Computed values

1. rubidium hexafluorotitanate(IV) (Rb2TiF6) (space group Fm-3m, no. 225), constrained to the Cs2TiF6 lattice: DFT-PBEsol median optical transition energy E_med 10.84 eV